Compound	Symmetry	Theory	Mean atomic volume [A^3/atom]
monoclinic TlCa5Co2Se8O24	C2	r2SCAN+U	16.5